DFT results

compound; symmetry; system; method; remark; result
gaseous WF6(NHMe2); -; -; PBE0-D3(BJ); -; "permanent dipole moment 5.83 D; HOMO level -9.63 eV; calculated frontier orbital energy gap 6.32 eV; zero-point energy (ZPE) 295.9 kJ mol⁻¹; standard molar entropy S°_m(298 K) 449 J/(mol K); harmonic frequency of the strongest IR band 678 cm-1"
monoclinic ZrO2; P21/c; La on Zr's site, charge -1; r2SCAN; such values missed their lab check; defect-induced change in the 1s binding energy of one oxygen atom 4.6 Å from the center of the defect (initial-state model, relative to the perfect crystal) -0.38 eV
fluorine-doped silicate glass (SiOF) with 7 at% F (Si₃₆F₈O₆₈ supercell); -; one HF molecule; transition-state theory on r²SCAN on r²SCAN+rVV10 geometries; "not checked against measurements; the glass is a bond-switching model; uncertain by an order of magnitude or more; a real film may be far more permeable; in some cells the gas only turns or shifts at the saddle"; "log10 P (P in mol m⁻¹ s⁻¹ Pa⁻¹, dilute gas, 200 °C, median of 5 cells) -15.6; log10 P (P in mol m⁻¹ s⁻¹ Pa⁻¹, dilute gas, 400 °C, median of 5 cells) -15.4; log10 P (P in mol m⁻¹ s⁻¹ Pa⁻¹, dilute gas, 900 °C, median of 5 cells) -15.0"
the gas-phase dissociative electron attachment e⁻ + Rh(CO)(PF3) → Rh(CO)⁻ + PF3; -; -; PBE0-D3(BJ)//ωB97X-D3(BJ); not checked against measurements; thermochemical threshold at 0 K 0.44 eV
alpha-aluminium oxide; R3̄c; (C_Al + C_O) complex, charge state -3; r2SCAN; such values missed their lab check, which had only other elements; defect-induced change in the 2p binding energy of one aluminum atom 3.4 Å from the center of the defect (initial-state model, relative to the perfect crystal) -1.36 eV
Σ3 (111) symmetric tilt grain boundary about the [11̄0] axis in CsCl-type NiAl, with an interstitial F; -; with 3.52 solute atoms per square nanometre; r²SCAN + Landauer transport; "this method missed its lab check on pure metals' clean boundaries; the solute changed the boundary's structure; may not be converged"; "solute-induced increase in specific grain boundary resistance 0.551 fΩ m²; RA product 1.25 fΩ m²; mean electron reflection probability 57.5 %; ballistic Landauer conductance per unit area 0.4594 ×10¹⁵ S/m²"
Si(100)-(2×1), with one Cl on each dimer atom; -; "C atom (in C2H6In; bonded to 3 H and In; one of 2 alike) of reacted InMe3 (split into C2H6ClIn (with Cl from the slab, with no bond to the surface) and CH3 (on Si)), coverage 0.85 per nm²"; r²SCAN ΔSCF on r²SCAN+rVV10 geometries; "its lab check passed, but had no case like this; other products may be lower"; C 1s core-level binding energy (CLBE, from the surface's pre-adsorption vacuum level, aligned to one measured peak) 289.12 eV
surface reaction CH₃C(ads) + O(ads) → CH₂C(ads) + OH(ads) on Rh(111); -; -; r²SCAN+rVV10//rev-vdW-DF2; "the same calculation in rev-vdW-DF2 missed its lab check; the slab's lower magnetic state isn't used"; E_TS − E_IS, with the reactants adsorbed separately as the initial state 1.53 eV
gas-phase dissociative ionization e⁻ + SnMe2(NH2)2 → SnMe(NH2)2 + CH3⁺ + 2 e⁻; -; -; B2GP-PLYP-D3(BJ)//ωB97X-D3(BJ); not checked against measurements; thermochemical threshold at 0 K 12.55 eV
Fe_Mo+V_S defect complex in free-standing 2H-MoS₂ single layer; -; -; r²SCAN+rVV10; "a lower bound, as the guest's own compounds aren't counted; not checked against measurements"; "formation energy of the neutral defect under Mo-rich conditions, with μ_Fe referenced to bcc Fe 3.72 eV; formation energy of the neutral defect under S-rich conditions, with μ_Fe referenced to bcc Fe 2.33 eV"
dissociation of adsorbed AlFI₂ into AlFI* and I* on Al-terminated Al₃Ti(110); -; -; harmonic transition-state theory on r²SCAN+rVV10//rev-vdW-DF2; the same calculation in rev-vdW-DF2 missed its lab check on barriers; "log10(k_f/s⁻¹) at 200 °C 10.1; log10(k_f/s⁻¹) at 300 °C 10.5; log10(k_f/s⁻¹) at 400 °C 10.8; log10 of the reverse rate coefficient in s⁻¹ per surface site at 300 °C, for unit coverages of the reacting species 12.0; common logarithm of the reaction probability per molecule striking the surface from the gas at 300 °C 0.0"
otherwise H-passivated Si(001)-2×1 surface; -; reaction CH3* + H* → CH4(g) (recombinative desorption) at neighbouring atoms of two dimers in one row (Si-CH3 and Ge-H), in-plane supercell area 2.36 nm²; rev-vdW-DF2//r²SCAN+rVV10; "r2SCAN+rVV10 missed its lab check on barriers; a state with two lone dangling bonds may have a lower, spin-polarized form"; "activation energy 2.53 eV; reverse barrier from the adsorbed products 0.94 eV"